Simulation summary

We ran DFT-r2SCAN on Pr3Ni4As4 in Immm, no. 71 and found that its calculated density is 7.84 g/cm^3, its energy relative to competing phases is 35 meV per atom and its electronic DOS g(EF) is 0.40 per eV per atom.
When SnNbTe6 in C2/m, no. 12 is calculated with r2SCAN+rVV10, the calculated density is 6.67 g/cm^3, the energy relative to competing phases is 56 meV per atom, the atomization energy per atom is 3.42 eV atom⁻¹ and the electronic DOS g(EF) is 0.53 per eV per atom.